DFT results

bare monoclinic HfO2(-111), C atom (bonded to 3 H and C) of intact adsorbed acetic acid, coverage 0.76 per nm² by r²SCAN on r²SCAN+rVV10 geometries (remark: at best metastable, as a reacted form is lower) -> Bader atomic charge q(C) in the electronic ground state 0.03 e, Bader charge on core-ionised C, counting the hole's positive charge -1.09 e, number of electrons gained by the adsorbate on core-hole formation from Bader analysis, which overestimates the charge transfer 0.21
gaseous IrH(acac)(OH), acac: acetylacetonate by r²SCAN-D4//ωB97X-D3(BJ) -> ΔE(singlet → triplet) 10.6 kJ/mol
superlattice of alternating rutile TiO2 and HfO2 layers in the (100) orientation, 2 and 1 cation planes in turn, stress-free, space group Pnn2, the ideal rutile cell's axes, single domain at 0 K and fixed strain by DFT (PBEsol) (remark: the same calculation in r2SCAN+rVV10 missed its lab check; the rutile cell can't hold a distortion that may lower it; the cell is polar, so this may be a frozen ferroelectric's response; undoped rutile TiO2 comes out much too soft) -> average static permittivity ⟨ε_s⟩ 52.5, out-of-plane ε_s 50.8, a-axis static dielectric constant 50.8, b-axis static k value 56.6, static ε_r along c 50.2
zircon-type hafnium orthosilicate, V_Hf, N↑ − N↓ equivalent to 1 μB at q = +1 and 0 μB at q = 0 by r2SCAN meta-GGA (remark: such values missed their lab check) -> ħΩ (charge +1, +1/0 configuration coordinate) 27 meV, Franck–Condon relaxation energy in charge state 0 after a vertical transition from charge state +1 1.18 eV, Huang–Rhys factor S for relaxation in charge state 0 from the geometry of charge state +1 25, ħΩ (charge 0, +1/0 configuration coordinate) 40 meV, emission linewidth at 0 K for electron capture by the +1 charge state 0.62 eV
S at the Σ9 (221)[1-10] symmetric tilt grain boundary in fcc Ir, substituting for Ir, 2.25 solute atoms per nm² by PBEsol + Landauer transport (remark: the same calculation in r2SCAN missed its lab check on pure metals' clean boundaries; may not be converged) -> segregation-induced change in GB specific resistance 0.068 fΩ m², resistance-area product 0.678 fΩ m², average reflection probability R 57.3 %, areal Landauer conductance 0.8445 ×10¹⁵ S/m²
the gas-phase reaction SiI3OH → SiI2O + HI by transition-state theory on ωB97M(2)//PBE0-D3(BJ) with Lindemann falloff (remark: the same calculation in ωB97M-V missed its lab check on main-group rates; the saddle lies below the separated products) -> log10(k/s⁻¹) at 300 °C and 100 Pa N2 -7.7
gas-phase dissociative ionization e⁻ + n-Si4H10 → Si2H5⁺ + Si2H5 + 2 e⁻, parent molecule: tetrasilane by ωB97M-V//ωB97X-D3(BJ) (remark: not checked against measurements) -> thermodynamic threshold energy at 0 K 10.68 eV
monoclinic gallia, C_O, O sublattice position coordinated by 4 Ga atoms, mean separation 2.01 Å, total spin magnetization 1 μB (charge state -1), 0 μB (charge state -2), metastable state of the -1 defect by HSE06 hybrid DFT (remark: the host also self-traps holes; such barriers missed their lab check, and real ones can be far lower) -> Marcus barrier for hole capture in charge state -2 1.10 eV
Sb substituting for Ta in amorphous TaN, mean of the per-site values by r2SCAN meta-GGA (remark: not checked against measurements; a learned potential made the glass) -> formation energy of the substitutional atom, bulk Sb and Ta references 4.36 eV
H-terminated Ge(110) except at the reaction site, reaction Si3H8(g) → SiH(SiH3)2* + H* (dissociative adsorption) at two bonded surface atoms (bare Ge and bare Ge), 1.36 nm² simulation cell by r²SCAN+rVV10 -> R(Si-Ge) in the transition-state geometry, new bond 2.96 Å, R(H-Ge) in the transition-state geometry, new bond 1.71 Å, TS bond length of the Si–H bond that is cleaved 1.72 Å, lower bound on the size of the imaginary frequency along the reaction coordinate at the TS 162 cm^-1
I2 stacking fault on (0001) in a random wurtzite Al0.5In0.5N alloy, unsegregated by r2SCAN meta-GGA (remark: this method missed its lab check; one plane may not have kept its fault) -> fault energy 90.9 mJ/m²
amorphous In-Ga-Zn oxide (In:Ga:Zn = 2:3:1), O atom (bonded to 2 In and 2 Zn at 1.96 to 2.20 Å), defect-free, quenched sample 1 by LAK on r²SCAN geometries (remark: such values missed their lab check; a learned potential made the glass) -> ¹⁷O QCC (C_Q) -1.86 MHz